DFT results

- rs-GaN with 8.33 cation% Li and 16.7 cation% Hf, stress-free, one quasi-random Ga36Hf8Li4N48 cell: r2SCAN+rVV10 (remark: this method missed its lab check) total energy relative to the wurtzite structure 463.0 meV per formula unit
- cubic rocksalt (B1) Zn₀.₆₇Mg₀.₃₃O doped with hafnium on 4.17% of the cation sites, charge-balanced by vacancies on 4.17% of the cation sites, stress-free, one quasi-random Zn28Mg16Hf2O48 cell: DFT-PBEsol (remark: the same calculation in r2SCAN+rVV10 missed its lab check) total energy relative to the wurtzite structure 12.8 meV per formula unit
- rs-GaN with 4.17 cation% Mg and 4.17 cation% Ge, stress-free, one quasi-random Ga44Mg2Ge2N48 cell: HSE06 on r2SCAN+rVV10 geometries (remark: the same calculation in r2SCAN+rVV10 missed its lab check) total energy relative to the wurtzite structure 898.9 meV per formula unit
- zinc blende GaN with Cr on 4.17% of the cation sites, stress-free, one quasi-random Ga46Cr2N48 cell: DFT-PBEsol (remark: not checked against measurements) total energy relative to the wurtzite structure 8.4 meV per formula unit
- zb-AlN:Be,Ti with Be on 12.5% and Ti on 12.5% of cation sites, stress-free, one quasi-random Al36Be6Ti6N48 cell: DFT-PBEsol (remark: not checked against measurements) total energy relative to the wurtzite structure 28.9 meV per formula unit
- Ca/Hf co-substituted Al₀.₆₇Sc₀.₃₃N in the layered hexagonal phase, kept flat, with cation-site fractions of 4.17% and 4.17%, respectively, stress-free, one quasi-random Al28Sc16Hf2Ca2N48 cell: r2SCAN+rVV10 (remark: not checked against measurements) total energy relative to the wurtzite structure 56.9 meV per formula unit
- zinc blende AlN with Sr on 8.33% of the cation sites and Ti on 8.33% of the cation sites, stress-free, one quasi-random Al40Sr4Ti4N48 cell: HSE06 on r2SCAN+rVV10 geometries (remark: not checked against measurements) total energy relative to the wurtzite structure 50.7 meV per formula unit
- layered hexagonal (held flat) AlN with Mg on 25% of the cation sites and W on 8.33% of the cation sites, stress-free, one quasi-random Al32Mg12W4N48 cell: DFT-r2SCAN (remark: not checked against measurements; a structure has almost no gap, so the k-mesh may be too coarse) total energy relative to the wurtzite structure 111.9 meV per formula unit
- rs-AlN with 8.33 cation% Mg and 8.33 cation% Ge, stress-free, one quasi-random Al40Mg4Ge4N48 cell: DFT (LDA) (remark: the same calculation in r2SCAN+rVV10 missed its lab check) total energy relative to the wurtzite structure 208.7 meV per formula unit
- zinc blende ZnO with Y on 4.17% of the cation sites and compensating vacancies on 2.08% of the cation sites, stress-free, one quasi-random Zn45Y2O48 cell: DFT (LDA) (remark: not checked against measurements) total energy relative to the wurtzite structure 17.3 meV per formula unit
- rock salt GaN with P on 4.17% of the anion sites, stress-free, Ga48P2N46 cell: r2SCAN+rVV10 (remark: this method missed its lab check) total energy relative to the wurtzite structure 927.0 meV per formula unit
- Na-doped ZnO in the planar-constrained layered hexagonal phase (8.33% cation substitution, compensating vacancies at 4.17% of O sites), stress-free, one quasi-random Zn44Na4O46 cell: DFT-r2SCAN (remark: not checked against measurements) total energy relative to the wurtzite structure 91.0 meV per formula unit
- rock-salt ZnO doped with 33.3 at.% Mn (cation basis), stress-free, one quasi-random Zn32Mn16O48 cell: HSE06 on r2SCAN+rVV10 geometries (remark: the same calculation in r2SCAN+rVV10 missed its lab check; an electronic state is unsure; a structure has almost no gap, so the k-mesh may be too coarse) total energy relative to the wurtzite structure 178.1 meV per formula unit
- zinc blende AlN with Ga on 12.5% of the cation sites and Lu on 12.5% of the cation sites, stress-free, one quasi-random Al36Ga6Lu6N48 cell: DFT (LDA) (remark: not checked against measurements) total energy relative to the wurtzite structure 45.6 meV per formula unit
- layered hexagonal (held flat) AlN with Ca on 4.17% of the cation sites and Sn on 4.17% of the cation sites, stress-free, one quasi-random Al44Ca2Sn2N48 cell: DFT (LDA) (remark: not checked against measurements) total energy relative to the wurtzite structure 194.7 meV per formula unit
- Zn/Sn co-substituted AlN in the layered hexagonal phase, kept flat, with cation-site fractions of 25% and 25%, respectively, stress-free, one quasi-random Al24Zn12Sn12N48 cell: DFT-r2SCAN (remark: not checked against measurements) total energy relative to the wurtzite structure 302.3 meV per formula unit